| Compound | Symmetry | Case | Theory | Theoretical widest gap near the Fermi level [eV] | Theoretical gap between filled and empty levels [eV] |
|---|---|---|---|---|---|
| cubic Ba2AlNbO6 | Fm-3m, cubic | Mo_Nb center, sublattice concentration 1/4 | TM | 2.069 | 0.000 |